Ni$_{2}$Hf$_{3}$Si$_{3}$ (space group Cmcm), under biaxial strain of -1% in the (001) plane by r2SCAN -> N(E) within ~0.4 eV of E$_{F}$ 0.452 states/eV per atom
SnSi5C4Ge2 (space group P3m1) by r2SCAN -> N(E) within ~0.4 eV of E$_{F}$ 0.148 states/eV per atom
Pb$_{2}$SiN$_{4}$ (space group Imma) by PBE (remark: doubtful) -> N(E) within ~0.4 eV of E$_{F}$ 0.100 states/eV per atom
WMoN2 (space group P3m1) by LDA -> N(E) within ~0.4 eV of E$_{F}$ 0.699 states/eV per atom
W2Ta2Ge3Si5 (space group Pm) by PBEsol -> N(E) within ~0.4 eV of E$_{F}$ 0.251 states/eV per atom
PdRu$_{3}$Li$_{3}$O$_{8}$ (space group R$\bar{3}$m), fixed Li$_{3}$Fe$_{3}$PdO$_{8}$ cell by LDA+U (remark: doubtful: differences from other cells or methods may come from unequal k-meshes, smearings or other settings) -> N(E) within ~0.4 eV of E$_{F}$ 0.481 states/eV per atom, spin polarization near the Fermi level -34.29 %, max. atomic spin moment m$_{s}$ 0.888 Bohr magnetons
Nb$_{2}$Hf$_{3}$O$_{10}$ (space group I4/mmm) by r²SCAN+rVV10 (remark: doubtful: the average over energy may be far from the value at the Fermi level itself, and can even change the other way) -> N(E) within ~0.4 eV of E$_{F}$ 0.544 states/eV per atom
WS$_{3}$ (space group P6/mmm) by r2SCAN -> N(E) within ~0.4 eV of E$_{F}$ 0.522 states/eV per atom